Simulation summary

a fit to the RPA's screening (on r2SCAN's bands) predicts that ordered SrSnV2W0.5Mo0.5O11 (P1) has an inverse range of the screening of 1.31 Å⁻¹. PBEsol, with HSE06's band energies predicts that alpha-PbO (P4/nmm) has a weighted electron mobility, the mobility times the density-of-states mass to the power 3/2 of 69 cm²/(V s), a weighted hole mobility, the mobility times the density-of-states mass to the power 3/2 of 86 cm²/(V s), a hole mobility in the basal plane, where the crystal is tetragonal, trigonal or hexagonal of 7 cm²/(V s), an electron mobility along c, where the crystal is tetragonal, trigonal or hexagonal of 140 cm²/(V s) and an ambipolar mobility of 20 cm²/(V s). DFT-r2SCAN gives TlPbIn6O12 (R-3) a magnetic moment of 0.0 μB per atom. derived from AMSET without the carriers' screening of phonons (r2SCAN's bands fitted to HSE06's, with spin-orbit coupling), and from the phonons' Boltzmann equation (r2SCAN+rVV10) predicts that LiTlS (P4/nmm) (temperature: 900, bands: hse06, carriers: electrons, doping: 19) has a peak figure of merit with electrons at 900 K for the lattice scaled from 300 K of 1.29. a thermal average over PBEsol's bands (fitted to HSE06's, with spin-orbit coupling) predicts that 2H-AuAlO2 (P63/mmc) (carriers: holes) has a holes' conductivity mass on HSE06's bands of 0.824 mₑ. r2SCAN+rVV10 predicts that Cu2SiSe3 (Imm2) has a density of 5.31 g/cm³, an energy above competing phases of 25 meV/atom, a cohesive energy of 3.87 eV/atom and a states at Fermi level of 0.05 per eV per atom. Experimentally, Cu2SiSe3 (β, monoclinic, Cc) has a density of 5.15 g/cm³. DFT-r2SCAN gives SrErNiH5 (P21/m) a bulk modulus of 61 GPa. DFT-r2SCAN predicts that a (010) slab of GaGe8As (Imm2) (remark: may be polar) has a surface energy of 0.9 J/m². DFT-r2SCAN gives CaC (Immm) a density of 2.49 g/cm³, an energy above competing phases of 155 meV/atom, a cohesive energy of 4.93 eV/atom and a states at Fermi level of 0.59 per eV per atom. r2SCAN+U predicts that a (0001) slab of NiSiTeO6 (P312) has an ionization energy of 7.0 eV. r2SCAN+rVV10 predicts that Cs2NaSn3Sb3 (P3m1) (temperature: 300) has a lattice thermal conductivity in its best direction at 300 K by the Boltzmann equation in r2SCAN of 1.29 W/(m K), a mean lattice thermal conductivity with one isotope of each element at 300 K by the Boltzmann equation in r2SCAN of 1.08 W/(m K), a share of the heat-carrying phonons' scattering that is by four-phonon collisions at 300 K by the Boltzmann equation in r2SCAN of 14.5 %, a free path beyond which half of the heat is carried at 300 K by the Boltzmann equation in r2SCAN of 11.6 nm, a lattice thermal conductivity along a at 300 K by the Boltzmann equation in r2SCAN of 1.29 W/(m K) and a lattice thermal conductivity along b at 300 K by the Boltzmann equation in r2SCAN of 1.29 W/(m K). r2SCAN+rVV10 gives ordered Mg0.5Cd0.5P2 (Pc) a magnetic moment of 0.0 μB per atom. DFT-r2SCAN predicts that Mg2Pt3O8 (R-3m) has a formation energy of -1.3 eV per atom. Meep, on r2SCAN with the gap of HSE06 gives GaAl2SI5 (P-1) (gap: HSE06, wavelength: 193, period: 100, width: 30, height: 150) a wire-grid extinction ratio at 193 nm of 33.1 dB and a wire-grid transmittance at 193 nm of 30 %. DFT-r2SCAN gives YVO4 (I41/amd) a magnetic moment of 0.0 μB per atom. r2SCAN+rVV10 predicts that the (170) surface of Rb3CuO2F2 (Cmcm) has a surface energy of 0.4 J/m². DFT-r2SCAN gives ZnGa2SnN4 (I-42m) a shear modulus of 88 GPa and a Young's modulus of 226 GPa. r2SCAN+rVV10 predicts that TlPF6 (R-3) has a formation energy of -2.7 eV per atom. Boltzmann equation in PET-OMat, on a structure that the potential relaxed and DFT didn't predicts that PbCu6O8 (Fm-3m) (temperature: 300, grain: 50) has a share of the lattice thermal conductivity that is tunnelling between modes at 300 K by the Boltzmann equation in a learned potential of 2.63 %, a share of the heat-carrying phonons' scattering that is by four-phonon collisions at 300 K by the Boltzmann equation in a learned potential of 3.9 %, a free path beyond which half of the heat is carried at 300 K by the Boltzmann equation in a learned potential of 75.1 nm, a lattice thermal conductivity along a at 300 K by the Boltzmann equation in a learned potential of 10.82 W/(m K), a lattice thermal conductivity along b at 300 K by the Boltzmann equation in a learned potential of 10.82 W/(m K) and a lattice thermal conductivity along c at 300 K by the Boltzmann equation in a learned potential of 10.82 W/(m K). DFT-r2SCAN gives Ti5Sn3 (P63/mcm) a shear modulus of 54 GPa and a Young's modulus of 140 GPa. r2SCAN+rVV10 gives SrZrSe3 (Pnma) a bulk modulus of 53 GPa. DFT-r2SCAN predicts that SrPd2Ge (R-3m) has a density of 7.09 g/cm³, an energy above competing phases of 45 meV/atom, a cohesive energy of 4.16 eV/atom and a states at Fermi level of 0.50 per eV per atom. DFT-r2SCAN predicts that ScBO3 (C2/c) has a magnetic moment of 0.0 μB per atom. Boltzmann equation in PET-OMAD, on a structure that the potential relaxed and DFT didn't gives ordered W0.5Mo0.5SeS (P-6m2) (temperature: 300) a mean lattice thermal conductivity at 300 K by the Boltzmann equation in a learned potential of 72.40 W/(m K), a mean lattice thermal conductivity with one isotope of each element at 300 K by the Boltzmann equation in a learned potential of 86.46 W/(m K), a mean width of the phonons, as a share of their frequency, at 300 K by the Boltzmann equation in a learned potential of 0.30 %, a share of the lattice thermal conductivity that is tunnelling between modes at 300 K by the Boltzmann equation in a learned potential of 0.00 %, a share of the heat-carrying phonons' scattering that is by four-phonon collisions at 300 K by the Boltzmann equation in a learned potential of 4.0 % and a free path beyond which half of the heat is carried at 300 K by the Boltzmann equation in a learned potential of 244.5 nm. isotropic Eliashberg theory in r2SCAN gives Ti2NbCN2 (P63mc) a superconducting temperature by isotropic Eliashberg theory in r2SCAN of 15.5 K. DFT-r2SCAN predicts that YScO2S (P3m1) has a magnetic moment of 0.0 μB per atom. r2SCAN+rVV10, Reuss's bound at 300 K gives BeSeO4 (I-4) a Reuss bulk modulus at 300 K by r2SCAN of 31.2 GPa. r2SCAN with spin-orbit coupling predicts that ordered IrSb2.25As0.75 (R3) has a spin splitting at the conduction edge in r2SCAN of 29 meV and a valley splitting of the valence edge in r2SCAN of 0.000 meV. strained cells' levels (r2SCAN, without spin-orbit coupling) gives BaThTe3 (Pnma) (temperature: 900, bands: hse06, carriers: holes, doping: 19) a holes' deformation potential of 1.2 eV. DFT-HSE06 predicts that beta-B2O3 has a magnetic moment of 0.0 μB per atom. r2SCAN, static, by perturbation theory predicts that Si2B3O6N (R32) has a largest static d for like polarisations of 2.90 pm/V and a powder-averaged static d of 2.00 pm/V. G0W0 from PBEsol gives Fe4CoNi (P-3m1) (start: PBEsol) a lifetime of electrons at 2 eV by G0W0 from PBEsol of 3.1 fs, an inelastic mean free path of electrons at 2 eV by G0W0 from PBEsol of 0.9 nm, a lifetime of holes at 2 eV by G0W0 from PBEsol of 3.6 fs, an inelastic mean free path of holes at 2 eV by G0W0 from PBEsol of 0.5 nm, an inelastic mean free path of electrons at 5 eV by G0W0 from PBEsol of 1.1 nm and a ratio of majority to minority electrons' paths at 2 eV by G0W0 from PBEsol of 33.9.